DFT results

crystal	case	method	remark	solute-to-nearest-Rh distance for the Ta solute [Å]	Q_Bader(Ta solute) [e]	m_Hirshfeld of the Ta solute [μ_B]	V_Vor(Ta solute) [Å^3]
Ta at the coincidence interface of Rh(111) with two sheets of graphene	most stable site, one solute atom per 0.81 nm², matched at 13:16 surface cells, rotated by 13.9°, graphene strained by -1.6% and -1.6%	r2SCAN+rVV10	an idealized interface, with no sites tried inside the graphene	2.61	1.67	0.00	13.5